Calculations on TiPb2O6 [C222] with DFT (PBEsol) yield a ΔHf of -1.34 eV/atom.

Calculations on Zn3Mn4O6F6 [I-43m] with PBE+U yield a ΔHf of -1.88 eV/atom.

Calculations on PdNiGeSi [Pmn2_1] with DFT (r2SCAN) (remark: doubtful: it includes the strain energy of another functional's geometry) yield a ΔHf of -0.36 eV/atom.

Calculations on Pt2Ni3Ge2Si3 [P3m1] with WC (remark: doubtful: it includes the strain energy of another functional's geometry) yield a ΔHf of -0.12 eV/atom.

Calculations on W3VS4Te4 [Pm] with DFT (r2SCAN) (remark: doubtful: it includes the strain energy of another functional's geometry) yield a ΔHf of -0.49 eV/atom.

Calculations on Hg2PI [R3m] with DFT (PBEsol) yield a ΔHf of -0.11 eV/atom.

With MACE-MPA-0+D3(BJ) (machine-learned potential), we obtain for GaAl6As7 [R3m] a ΔHf of -0.41 eV/atom.

With DFT (PBE), we obtain for BaPbRu2O6 [Imm2] a ΔHf of -1.33 eV/atom.